[DFT (PBEsol)] Mg4NbS5 (I4/m): density of states within about 0.4 eV of the Fermi energy = 0.457 states/eV per atom, modulus of rigidity (Hill average) = 41.11 GPa, polycrystalline Young's modulus (Hill) = 106.9 GPa, elastic stiffness coefficient c11 = 161.4 GPa, elastic stiffness coefficient c12 = 50.07 GPa, elastic stiffness coefficient c13 = 40.74 GPa
[AM05] Ba2Al4Si3Ge (P-4m2): mean atomic volume = 21.7 Å³ per atom